Calculated properties

| Crystal | Symmetry | Case | Theory | Remark | Magnetic moment per atom [Bohr magnetons per atom] |
|---|---|---|---|---|---|
| trigonal Ba$_{3}$FeSb$_{2}$O$_{6}$(10$\bar{1}$0) | P$\bar{3}$m1, no. 164 | 10.0 Å thick layer | PBEsol | not the ground state | 0.35 |
| trigonal EuCd$_{2}$Sb$_{2}$(10$\bar{1}$1) | P$\bar{3}$m1, no. 164 | 10.7 Å thick layer | r2SCAN | - | 1.40 |
| trigonal RbLiRuF$_{6}$(11$\bar{2}$0) | P312, no. 149 | 7.9 Å thick layer | r2SCAN | - | 0.37 |
| trigonal Fe$_{3}$Co$_{2}$Pt | P$\bar{3}$m1, no. 164 | - | PBEsol | - | 2.05 |
| LiCrBr4 | P2/m | sheet, 3 layers | LDA+U | - | 0.50 |
| hexagonal ZrFeSb(10$\bar{1}$0) | P6$_{3}$mc, no. 186 | 11.2 Å thick layer | HISS | - | 0.71 |
| orthorhombic TaMnNi$_{5}$Rh | Pmmm, no. 47 | - | PBEsol+SOC | - | 0.53 |
| tetragonal Co$_{3}$Pt$_{2}$Al(110) | P4/mmm, no. 123 | 7.6 Å thick layer | r2SCAN | - | 1.00 |
| monoclinic MnAsSe | P2$_{1}$/c, no. 14 | - | HSE06 | - | 0.58 |
| orthorhombic La$_{3}$IrO$_{7}$ | Cmcm, no. 63 | - | LDA | - | 0.14 |
| orthorhombic Hf$_{3}$MnN(110) | Cmcm, no. 63 | 12.4 Å thick layer | r2SCAN | doubtful | 0.34 |
| cubic K$_{2}$NaUCl$_{6}$ | Fm$\bar{3}$m, no. 225 | - | HSE06 | - | 0.30 |
| triclinic CuMnGaS$_{3}$ | P1, no. 1 | - | N12 | - | 0.83 |
| TiAg$_{2}$Al | - | film with its surfaces parallel to the (110) planes, thickness: approx. 8 Å | LDA | - | 0.19 |
| hexagonal Ca$_{3}$MnGa$_{3}$Ge$_{2}$(10$\bar{1}$0) | P$\bar{6}$2m, no. 189 | 18.1 Å thick layer | HSE06 | - | 0.46 |
| VSn$_{2}$ | - | film with its surfaces parallel to the (0001) planes, ~7 Å thick, outermost Sn replaced by Pb | PBEsol | - | 0.92 |
| tetragonal Zr$_{3}$Ti$_{5}$Co$_{2}$Ag$_{6}$ | I4mm, no. 107 | - | r2SCAN | doubtful: the cells may be in different spin or electronic states, so their differences needn't come from the stated change | 0.44 |
| tetragonal Fe$_{2}$PtNi(100) | I$\bar{4}$m2, no. 119 | 5.5 Å thick layer | vdW-DF2 | - | 1.73 |
| tetragonal ErPdAsP | P4/nmm, no. 129 | - | PBEsol | - | 0.60 |
| tetragonal La$_{3}$Fe$_{2}$B$_{2}$N$_{3}$ | I4/mmm, no. 139 | - | PBEsol | - | 0.23 |
| tetragonal FeIr$_{3}$Ga$_{2}$ | P4/mmm, no. 123 | - | optB88-vdW | - | 0.67 |
| monoclinic YScMn$_{2}$CSi$_{2}$(010) | Cm, no. 8 | 3.7 Å thick layer | optB88-vdW | - | 0.88 |
| rhombohedral NiCuF$_{6}$(11$\bar{2}$0) | R$\bar{3}$, no. 148 | 9.7 Å thick layer | vdW-DF-cx | - | 0.20 |
| tetragonal Co$_{3}$PdNi$_{3}$ | I4mm, no. 107 | - | r2SCAN | - | 1.15 |